DFT results

IrPTe [Pca2₁], selenium on the phosphorus site (SeP), 1/8 substitution | r²SCAN | substitution energy E_sub 1.25 eV
Li₃CuCl₄ [R3m], (11-20) facet, slab thickness = 9.5 Å | r²SCAN+D3(BJ) | calculated VBM–CBM gap 2.87 eV
Pd4Au5 [Immm], (010) surface, 8.5 Å film | r²SCAN | electronic density of states near the Fermi level (within about 0.2 eV) 0.766 states/eV per atom
SrMg₂Pt [R3m], (11-20) facet, slab thickness = 13.8 Å | vdW-DF3-opt1 | workfunction 3.24 eV
triclinic bismuth niobate, gadolinium on the bismuth site (GdBi) (6-fold site), 1/4 substitution | r²SCAN (remark: doubtful: it includes the strain energy of another functional's geometry) | substitution energy E_sub -6.28 eV
MgMn2Cl6 [C2/m], sheet, 2 layers | rVV10 (remark: not the ground state) | largest local spin magnetic moment μ_spin 4.490 μB
HfTiS₂Se₂ [P2/m] | vdW-DF2 | cell volume per atom 24.7 Å^3/atom
Ti3PdPt2Ge2Si [Amm2] | HSE | calculated VBM–CBM gap 0.00 eV
TiS₂ (titanium disulfide) [I4₁/amd], carbon on the sulfur site (CS), 1/16 substitution | GGA-PBEsol | substitution energy E_sub 4.72 eV
CaRu₂O₆ [P-31m], neutral oxygen vacancy defect (VO), supercell size: 27 atoms | PBEsol+DMFT | highest long-lived on-site d-electron moment in the paramagnetic (PM) phase 2.125 μB | instantaneous d-shell moment (maximum over sites) 2.513 μB
Co₃Ga₂Ge₂ [Immm] | GGA-PBEsol | cell volume per atom 12.8 Å^3/atom
Ti2InN [P63/mmc], Mg substituting for Ti, 1 in 16 | SevenNet-0 (machine-learned potential) | substitution energy E_sub 1.60 eV
Zr₂Ni₂GaSb [I-42d] | r²SCAN | ΔEf -0.80 eV atom⁻¹
Ga₂Al₂NP₃ [Cm] | r²SCAN+SOC | harmonic mean of the directional hole effective masses 0.288 m0
Pt2Pd3Zn2 [C2/m] | r²SCAN+SOC | calculated VBM–CBM gap 0.00 eV
LuSBr [Pmmn], arsenic on the sulfur site (AsS), 1/8 substitution | rVV10 | substitution energy E_sub 3.51 eV
Ta₃W₄Cr [P4/mmm], molybdenum on the chromium site (MoCr), 1/4 substitution | rSCAN (remark: doubtful: it includes the strain energy of another functional's geometry) | substitution energy E_sub -0.67 eV
HfZrIrNi [F-43m] | HSE12s | electronic density of states near the Fermi level (within about 0.4 eV) 0.621 states/eV per atom
GaAl₅P₃As₃ [Pm], neutral phosphorus self-interstitial (Pᵢ), supercell size: 24 atoms | r²SCAN | greatest distance moved by any host atom 1.082 Å
Ta7Cr6 [R-3m], (10-11) surface, 8.4 Å film | r²SCAN+rVV10 | workfunction 4.22 eV
MgCd₅Se₄Te₂ [P3m1] | r²SCAN | unit cell dimension a 4.421 Å | unit-cell edge length c 21.65 Å
Co₂PtAl₃, (110)-cut slab, roughly 8 angstroms thick, using the ordered phase's crystallographic axes, outermost aluminum atoms replaced by ruthenium | HISS | magnetization M 1.08 μB per atom
In₂S₃ (indium sulfide) [Pbam] | evGW0@r²SCAN | calculated widest gap in the density of states around EF 2.161 eV | calculated energy gap between occupied and unoccupied states 2.161 eV; vs expt.: In2S3 (I41/amd): band gap 2.1 eV
LuSbI₆ [C2], atomically thin sheet, 3L | HISS | electron affinity 3.39 eV